Simulation summary

We ran r²SCAN on a neutral Pt vacancy (V$_\text{Pt}$) (site 2 of 5) in Pt$_{14}$CrMo (space group P4/mmm) (32-site supercell) and found that its DOS near E$_{F}$ (about ±0.4 eV) is 1.064 states/eV per atom, its spin polarization near E$_{F}$ is 14.54 %, its cell spin magnetic moment is 5.459 Bohr magnetons and its maximum atom-resolved spin moment is 3.128 Bohr magnetons.
When Pb substituting for In in antiperovskite Sc3InN (space group Pm-3m) (1 in 7) is calculated with HSE06 (remark: doubtful: it includes the strain energy of another functional's geometry), the ΔE$_{sub}$ is 0.39 eV.
We ran MS-B86bl on AuPd$_{2}$Ca$_{3}$ (space group Cmmm) (remark: doubtful: it includes the strain energy of another functional's geometry) and found that its formation energy is -0.63 eV per atom.
We ran HSE12 on Ni at the Fe position (Ni$_\text{Fe}$) in H$_{2}$FePO$_{5}$ (space group C2/c) (substitution level 1/4) (remark: not the ground state) and found that its calculated largest E$_{g}$ near the Fermi energy is 2.868 eV, its calculated E$_{gap}$ (HOMO-LUMO) is 2.868 eV, its cell spin magnetic moment is 16 Bohr magnetons and its maximum atom-resolved spin moment is 4.228 Bohr magnetons.